Calculated properties

When a free-standing (110) film of 5 cation layers cut from monoclinic (P21/c) ZrO2 (bare) is calculated with r²SCAN+rVV10 (remark: not checked against measurements), the interlayer separation Δz between cation planes 1 and 2 (plane 1 on the higher-vacuum-level side) is 1.881 Å, the interlayer separation Δz between cation planes 2 and 3 (plane 1 on the higher-vacuum-level side) is 1.606 Å, the interlayer separation Δz between cation planes 3 and 4 (plane 1 on the higher-vacuum-level side) is 2.207 Å and the interlayer separation Δz between cation planes 4 and 5 (plane 1 on the higher-vacuum-level side) is 1.313 Å.
When an unsupported 8-cation-layer (011) slab cleaved from ferroelectric o-HfO$_{2}$ (Pca21) (polar axis: c, cell area: 37 Å², adsorbed H$_{2}$O: 3 per face, H⁺ moved from positive to negative face: 1) is calculated with r²SCAN+rVV10 (remark: not checked against measurements), the d_1,2 (cation layers numbered from the P+ surface) is 1.666 Å, the d_2,3 (cation layers numbered from the P+ surface) is 1.828 Å, the d_3,4 (cation layers numbered from the P+ surface) is 1.758 Å, the d_4,5 (cation layers numbered from the P+ surface) is 1.786 Å, the d_5,6 (cation layers numbered from the P+ surface) is 1.769 Å and the d_6,7 (cation layers numbered from the P+ surface) is 1.801 Å.